Computed values

## bare TiN(100), trihydrido(trimethylamine)aluminium adsorbed on a full inhibitor layer of butanethiol (bound by BuSH → C4H9S* + ½ H2; 5.6 per nm²), less one molecule per cell,, 1.78 nm² cell, gas at 10 Pa
transition-state theory on r2SCAN+rVV10 results
remark: not checked against measurements; its electronic state is in doubt; the adsorbed precursor has a lower state, perhaps behind a barrier; the reference layer relaxed to a lower form; with estimated vibrations
log10 θ_eq of the intact molecule at 250 °C, neglecting reactions: -9.7

## amorphous SiO2 surface with an OH density of 4.1 nm⁻², reaction O-[C10H23Si]* + Hf(NMe2)4 → O-Hf(NMe2)3* + [C10H23Si]NMe2 (Hf(NMe2)4 = tetrakis(dimethylamido)hafnium) at a full inhibitor layer of (dimethylamino)dimethyl(octyl)silane (bound by SiMe2(nOct)(NMe2) + H* → SiC10H23* + C2H7N; 2.8 per nm²), less one molecule per cell,, cell footprint 1.45 nm²
r2SCAN+rVV10 results
remark: not checked against measurements; a higher saddle may lie on the way; an unconfirmed saddle; one patch of a glass that a learned potential made; the reference layer relaxed to a lower form; the slab has a lower form
ΔE_TS (vs. separated reactants): 1.54 eV
barrier height measured from the adsorbed state: 2.41 eV

## pristine W(110), reaction [C4H12NSi]* + MoCp2H2 → H* + [C4H12NSi]MoH(C5H5)2* (MoCp2H2 = bis(cyclopentadienyl)dihydridomolybdenum) at a full inhibitor layer of bis(dimethylamino)dimethylsilane (bound by SiMe2(NMe2)2 → SiC4H12N* + C2H6N*; 1.3 per nm²), 10 Pa gas pressure, 1.48 nm² cell
transition-state theory on rev-vdW-DF2//r2SCAN+rVV10 results
remark: not checked against measurements; from a constrained structure, not a true saddle; other bonds change too; with estimated vibrations
log10 of the net turnover frequency in s⁻¹ at 150 °C, neglecting competing reactions: -25.4
log10 of the net turnover frequency in s⁻¹ at 250 °C, neglecting competing reactions: -20.8
log10 of the net turnover frequency in s⁻¹ at 350 °C, neglecting competing reactions: -17.5

## pristine Cu(111), reaction Ru(tmm)(CO)3 → Ru(tmm)(CO)2* + CO* (Ru(tmm)(CO)3 = tricarbonyl(trimethylenemethane)ruthenium), cell footprint 0.88 nm²
optB88-vdW//r2SCAN+rVV10 results
remark: r2SCAN+rVV10 missed its lab check on barriers; a lower, reacted state exists; an approximate top, which may be no true saddle
barrier height measured from the adsorbed state: 0.16 eV

## bare Si(100), with buckled dimers (p(2×2)), reaction SiCl4 → SiCl3* + Cl*, 1.18 nm² cell, gas at 10 Pa
transition-state theory on rev-vdW-DF2//r2SCAN+rVV10 results
remark: this method missed its lab check on sticking probabilities; a lower path may exist; the path was followed in a higher electronic state
Arrhenius activation energy at 250 °C, relative to the adsorbed state: 0.29 eV

## pristine Rh(111), reaction C5H14NSi* → CH2* + C4H12NSi* at a full inhibitor layer of (dimethylamino)trimethylsilane (bound by SiMe3(NMe2) → SiC5H14N* + ½ H2; 2.0 per nm²), cell footprint 0.99 nm²
transition-state theory on optB88-vdW//r2SCAN+rVV10 results
remark: r2SCAN+rVV10 missed its lab check on layers' densities and losses; faster ways of decomposing weren't searched; its electronic state is in doubt; r2SCAN+rVV10's magnetism here may be an artefact; the product can fall back, so it assumes a further step that takes 1 s; the products may lie far above their lowest places; with estimated vibrations
log10 of the net turnover frequency in s⁻¹ at 150 °C, neglecting competing reactions: 3.2
log10 of the net turnover frequency in s⁻¹ at 250 °C, neglecting competing reactions: 2.5
log10 of the net turnover frequency in s⁻¹ at 350 °C, neglecting competing reactions: 2.0
log10 of the net turnover frequency in s⁻¹ at 450 °C, neglecting competing reactions: 1.6

## wurtzite CoO(0001) with 5.7 bridging OH per nm² (a model of cobalt's native oxide), MoO2Cl2 adsorbed on a full inhibitor layer of aniline (bound by aniline + OH* → C6H6N* + H2O; 3.6 per nm²), 1.40 nm² cell
r2SCAN+rVV10 results
remark: not checked against measurements; includes a rearrangement of the surface
molecular adsorption energy (negative if bound): -1.95 eV

## hydroxylated wurtzite ZnO(0001) (5.6 bridging OH/nm²), reaction [C6H6N]* + MoCl5 → Cl* + [C6H6N]MoCl4 at a full inhibitor layer of aniline (bound by aniline + OH* → C6H6N* + H2O; 4.9 per nm²), less one molecule per cell,, cell footprint 1.44 nm²
rev-vdW-DF2//r2SCAN+rVV10 results
remark: not checked against measurements; other bonds change too; the polar slab has an unscreened field; the reference layer relaxed to a lower form
reaction energy to the fully separated products, referenced to the separated reactants: -0.37 eV

## hydroxylated monoclinic ZrO2(-111) facet bearing 4.5 bridging OH groups per square nanometer, reaction O-H* + Zr(NMe2)4 → O-Zr(NMe2)3* + HNMe2 (Zr(NMe2)4 = tetrakis(dimethylamido)zirconium) at a full inhibitor layer of acetylacetone (enol) (bound by Hacac + OH* → C5H7O2* + H2O; 3.0 per nm²), 10 Pa gas pressure, 1.33 nm² cell
transition-state theory on ωB97M-V//r2SCAN+rVV10 results
remark: not checked against measurements; the inhibitors move aside, over an unknown barrier; with estimated vibrations
Arrhenius activation energy at 250 °C, relative to the adsorbed state: 2.62 eV
log10 of the rate constant from the adsorbed state in s⁻¹ at 250 °C: -18.4
log k_b (base 10, backward reaction, s⁻¹) at 250 °C: 11.8
log10 of the reaction probability per impingement at T = 250 °C: -31.2

## amorphous Al2O3 surface with an OH density of 7.2 nm⁻², reaction C8H11O3Si* + H2 → C8H12O3Si + H* at a full inhibitor layer of trimethoxy(phenyl)silane (bound by SiPh(OMe)3 + H* → SiC8H11O2* + CH4O; 1.8 per nm²), 10 Pa gas pressure, 1.11 nm² cell
transition-state theory on optB88-vdW//r2SCAN+rVV10 results
remark: r2SCAN+rVV10 missed its lab check on layers' densities and losses; crowded by its periodic images; one patch of a glass that a learned potential made; the slab has a lower form; with estimated vibrations
Arrhenius activation energy at 250 °C, relative to the adsorbed state: 1.87 eV
log10 of the rate constant from the adsorbed state in s⁻¹ at 250 °C: -7.4
log10 of the reaction probability per impingement at T = 250 °C: -27.6

## bare Ru(10-10), reaction Ru(EtCp)2 → C14H17Ru* + H* (by C-H scission; Ru(EtCp)2 = bis(ethylcyclopentadienyl)ruthenium) at a full inhibitor layer of aniline (bound by aniline → C6H6N* + ½ H2; 3.3 per nm²), 0.92 nm² cell, gas at 10 Pa
transition-state theory on optB88-vdW//r2SCAN+rVV10 results
remark: not checked against measurements; assumes that the H is carried off; crowded by its periodic images; its electronic state is in doubt; r2SCAN+rVV10's magnetism here may be an artefact; the inhibitors move aside, over an unknown barrier; with estimated vibrations
log10 of the net turnover frequency in s⁻¹ at 150 °C, neglecting competing reactions: -8.8
log10 of the net turnover frequency in s⁻¹ at 250 °C, neglecting competing reactions: -7.1
log10 of the net turnover frequency in s⁻¹ at 350 °C, neglecting competing reactions: -6.1

## bare cubic TaN(100), distorted, reaction [C6H5N]H* + MoO2Cl2 → [C6H5N]MoO2Cl* + HCl at a full inhibitor layer of aniline (bound by aniline → C6H6N* + ½ H2; 3.9 per nm²), 1.54 nm² cell
rev-vdW-DF2//r2SCAN+rVV10 results
remark: not checked against measurements; from a constrained structure, not a true saddle; its electronic state is in doubt; the ideal slab's distortion is peculiar to this cell
ΔE_TS (vs. separated reactants): 1.63 eV